First-principles data

r2SCAN+rVV10 gives the band of the rock of CH2 bonded to C and Si (mixed with the symmetric Si-O stretch of O bonded to C and Si; 2 modes per cell) at the reacting site after the step Si-H* + Si(nPr)(OMe)3 → Si-Si(nPr)(OMe)2* + MeOH on dimerized Si(100) slab (2×1 reconstruction, one terminal H per dimer atom) (A_cell = 1.2 nm²) (remark: the product may have lower forms) a share of the named motion in the band of 33 %.
PBEsol on r2SCAN geometries predicts that Pd migration by the vacancy mechanism in V2AlC (P63/mmc) (on Al's site, paired with a vacancy of Al) (remark: not checked against measurements; activation energies built on it missed their lab check) has a migration barrier (within the (001) plane) of 0.92 eV and a top of the highest hop in which the guest moves (above the lowest guest-vacancy pair) of 0.92 eV.
HSE06 on r2SCAN geometries predicts that an O atom (bonded to 2 Ga and 1 Zn; 3.47 Å from the defect) at an O vacancy holding one H (charge -1; as H on metal; the missing O was bonded to 1 In, 2 Ga and 1 Zn; nearest metals Zn at 1.6 Å, Ga at 2.0 Å, Ga at 2.1 Å, In at 2.5 Å and Ga at 2.9 Å) in amorphous indium gallium zinc oxide with an atomic ratio of In:Ga:Zn = 2:3:1 (remark: such values missed their lab check; a learned potential made the glass; it may ionize in a larger cell; metals trap two of the electrons, and in HSE06 such forms are almost never as stable as charge +1) has a quadrupole coupling C_Q of ¹⁷O of 5.06 MHz.
PBEsol ΔSCF on r2SCAN+rVV10 geometries predicts that an F atom (bonded to Ta; one of 4 alike) of intact adsorbed TaF5 on amorphous Al2O3 with 7.2 OH per nm² (coverage 0.90 per nm²) (remark: not checked against measurements; one small patch, and a learned potential made the glass; the surface is metastable, as it has a lower form; a bond of the surface opens) has a core-level F 1s binding-energy shift (relative to F bonded to Ta in gaseous TaF5, a mean over 5 such atoms) of -3.56 eV.
HSE06 on r2SCAN geometries predicts that an O atom (bonded to 3 In and 1 Ga; 2.88 Å from the defect) at an O vacancy with one H 3.6 Å away (charge -1; as H on metal; the missing O was bonded to 3 In and 1 Zn; the metals nearest to the vacant site are In at 1.7 Å, In at 2.0 Å, In at 2.3 Å, In at 3.5 Å and In at 3.9 Å) in amorphous In-Ga-Zn oxide (In:Ga:Zn = 10:1:1) (remark: such values missed their lab check; a learned potential made the glass; it may ionize in a larger cell; metals trap two of the electrons, and in HSE06 such forms are almost never as stable as charge +1) has a quadrupole coupling C_Q of ¹⁷O of -3.38 MHz.
harmonic transition-state theory on RPBE//rev-vdW-DF2 predicts that CH2CHCH2* → CH2CHCH* + H*, Al/Cu-terminated θ-CuAl2(101) (remark: the surface itself rearranges) has a log10 of the forward rate constant in s⁻¹ (200 °C) of 0.1, a log10 of the forward rate constant in s⁻¹ (300 °C) of 2.3 and a log10 of the forward rate constant in s⁻¹ (400 °C) of 3.9.
RPBE gives Rh at the Σ13 (510)[001] symmetric tilt grain boundary in bcc Mo (one solute atom per 0.76 nm²) (remark: only its sign in r2SCAN was checked against measurements) a Rice-Wang change in the work of separation per solute atom (negative if embrittling) (solute left where the cleavage finds it) of -0.70 eV.
r2SCAN+rVV10 predicts that an antiparallel bilayer of MgCl2 on PtSe2 in AbC BaC stacking (sites lettered from the bottom, anions in capitals, strained to a common lattice) (remark: not checked against measurements) has a valence band maximum relative to the vacuum above (at 0.10 of the way from Γ to K) of -5.745 eV, a share of the valence band maximum on layer 1 from the bottom of 100 %, a share of the valence band maximum on layer 2 from the bottom of 0.00 %, a conduction band minimum relative to the vacuum above (at 0.72 of the way from Γ to K) of -4.194 eV, a share of the conduction band minimum on layer 1 from the bottom of 100 % and a share of the conduction band minimum on layer 2 from the bottom of 0.00 %.
HSE06 on r2SCAN geometries gives a Zn atom (bonded to 4 O; to 5 O without the defect; 2.50 Å from the defect) at an O vacancy holding one H (charge -1; as H on metal; the missing O was bonded to 1 In, 1 Ga and 1 Zn; nearest metals Ga at 1.8 Å, Zn at 2.5 Å, In at 2.6 Å, Zn at 3.0 Å and In at 3.5 Å) in amorphous In-Ga-Zn oxide (In:Ga:Zn = 4:2:3) (remark: such values missed their lab check; a learned potential made the glass; it may ionize in a larger cell; metals trap two of the electrons, and in HSE06 such forms are almost never as stable as charge +1) a quadrupole coupling C_Q of ⁶⁷Zn of 48.4 MHz.
rev-vdW-DF2 gives the band of the rock of CH2 bonded to C and N (mixed with the rock of CH3 bonded to C; one mode per cell) at the reacting site before the step (O)2Hf(NEtMe)2* + H2O → (O)2Hf(NEtMe)(OH)* + HNEtMe (earlier: Hf(NEtMe)4 binds at O-H and loses NEtMe as HNEtMe, then the grafted group loses NEtMe as HNEtMe to another O-H) on SiO2 (amorphous, surface OH: 4.1 nm⁻²) (A_cell = 1.5 nm²) (remark: not checked against measurements; one small patch, and a learned potential made the glass) an infrared intensity (per cell, field normal to the surface) of 0.2 km/mol.
rev-vdW-DF2 predicts that CH3O adsorbed on C2H5-precovered Ru(10-15) with 5.9 C2H5 per nm² (lateral cell area: 1.35 nm²) (remark: the layer rearranges into a higher form than its reference, and a lower one may exist; the layer has a lower arrangement that the search missed; the search may have missed a lower arrangement of the layer) has a net Bader charge on the adsorbate of -0.51 e, a work function change on adsorption of -0.07 eV and a highest harmonic wavenumber of the adsorbate of 2964 cm-1.
r2SCAN+rVV10 predicts that C5H5N adsorbed on bare ZrN(100) (undissociated, 0.73 molecules/nm²) has a shortest bond from adsorbate C to surface Zr of 2.40 Å, a shortest bond from adsorbate N to surface Zr of 2.21 Å, a largest change in C-C bond length on adsorption of 0.099 Å, a largest change in C-N bond length on adsorption of 0.075 Å and a largest change in C-H bond length on adsorption of 0.013 Å.
HISS predicts that a Li_Zn-F_i pair in indium gallium zinc oxide (InGaZnO4) (P2/m) (ordered cations, spin moment of 3 μB in the +1 charge state and 2 μB in the 0 charge state, with the 0 state in a metastable geometry) (remark: the same atoms are lower as another defect; this method missed its lab check) has a transition level above valence band (+1/0) of 0.72 eV and a transition level below conduction band (+1/0) of 3.32 eV.
rev-vdW-DF2 predicts that AlH(CH3)2_ad on the IrAl(110) facet terminated by both Al and Ir and already bearing Cl adatoms at an areal density of 7.8 nm⁻² (lateral cell area: 1.02 nm²) (remark: this method missed its lab check on clean surfaces; an adsorbed state may be short-lived; it may split as it lands; a bond is so stretched that an adsorbate may be little more than its pieces; it binds differently on the clean surface) has a change in adsorption energy from the clean surface (positive if weaker) of 1.19 eV.
rev-vdW-DF2 predicts that the band of the antisymmetric Ga-N stretch of N bonded to three Ga and Mo (the highest in wavenumber of 3 such; one mode per cell) at the reacting site after the step MoO2Cl2 → MoO2Cl* + Cl* on bare GaN(10-10) (1.0 nm² cell) (remark: not checked against measurements; the product may have lower forms) has an infrared intensity (per cell, field normal to the surface) of 0.1 km/mol.
r2SCAN+rVV10//rev-vdW-DF2 predicts that the reaction ZrHF3(a) + H(a) → ZrF3(a) + H2(a) on Al-terminated (110) D0₂₃-ZrAl3 (remark: this method puts whole depositions too far uphill) has a reaction energy (each species adsorbed separately) of 1.17 eV.
optB88-vdW//rev-vdW-DF2 predicts that Nb(CH3)3Cl2(ads) → Nb(CH3)2Cl2(ads) + CH3(ads) on the Si-terminated (10-12) surface of NbSi2 at a CH3 precoverage of 6.5 nm⁻² (lateral cell area: 1.53 nm²) (remark: the same calculation in rev-vdW-DF2 missed its lab check on clean surfaces' barriers; the surface itself rearranges; the barrier may be far too high, as the path may not begin at the reactant's lowest pose; the saddle has no imaginary mode on a rigid slab; the layer rearranges into a higher form than its reference, and a lower one may exist; may include a further rebuilding of the surface) has an activation barrier from the adsorbed reactant of 1.76 eV.
ωB97X-D3(BJ) gives the reactant complex of the gas-phase ligand exchange ScBr3 + SiF4 → ScBr2F + SiBrF3 (singlet) a Sc-Br distance (bond that the reaction breaks) of 2.43 Å, a Sc-Br Mayer bond order (bond that the reaction breaks) of 1.04, a Si-F distance (bond that the reaction breaks) of 1.62 Å, a Si-F Mayer bond order (bond that the reaction breaks) of 0.94, a Sc-F distance (bond that the reaction forms) of 2.21 Å and a Sc-F Mayer bond order (bond that the reaction forms) of 0.18.
RPBE on r2SCAN geometries gives substitutional indium on an zirconium site in a-Zr41Si11N48 (mean value over the sites sampled) (remark: not checked against measurements; a learned potential made the glass; other atoms move most in some hops; sites were chosen for an easy hop of the host's atom) a barrier to hop into a neighbouring Zr vacancy of 0.55 eV.
r2SCAN on HSE06 geometries predicts that Ti on Hf's site next to a vacancy of O in HfO2 (Pca21) (charge -1, spin 1/2, on the O site with 4 Hf at a mean 2.18 Å, about C1 symmetry, nucleus: Ti with 6 O at 1.99 to 2.56 Å, part of the defect and with the most spin) (remark: the electron may be partly the host's own) has a net spin on the atom (in its Voronoi cell) of 0.871 electrons.
r2SCAN+rVV10//rev-vdW-DF2 predicts that the reaction CH2C(CH2)NH2* → CH2C(CH2)NH* + H* on Al-terminated NiAl(100) (remark: the same calculation in rev-vdW-DF2 missed its lab check) has an activation barrier from the adsorbed reactant of 0.92 eV.
HSE06 on r2SCAN+rVV10 geometries gives anatase-phase TiO2 with 1 La substituted for Ti and 1 Li inserted interstitially in a cell of 16 formula units (most favorable arrangement found, no external stress) (remark: the same calculation in r2SCAN+rVV10 missed its lab check; the rutile cell is partly reconstructed; the rutile cell can't hold a distortion that may lower it; these methods wrongly put other TiO2 phases below rutile) an energy relative to the rutile phase of -118.7 meV per formula unit.
TASK on r2SCAN geometries gives F-43m BP with [Si_P] = 2.7×10²¹ cm⁻³ (6.25% of P sites) (non-SOC calculation, ordered array of neutral impurities, host at its undoped r2SCAN lattice constants) (remark: the same calculation in HSE06 missed its lab check) an optical effective mass of the holes of 0.415 m_e and a unscreened plasma energy of 2.98 eV.
DFT (r2SCAN) gives an In atom (bonded to 5 O; 3.63 Å from the defect) at interstitial H (charge -1; as H on metal; nearest metals In at 1.8 Å, In at 1.9 Å, Zn at 2.2 Å, Zn at 3.5 Å and In at 3.5 Å) in indium zinc oxide (amorphous, 5 In per 1 Zn) (remark: such values missed their lab check, which had only other elements; a learned potential made the glass; usually not the lowest form at this charge) a quadrupole coupling C_Q of ¹¹⁵In of 328 MHz and a field-gradient asymmetry η of 0.67.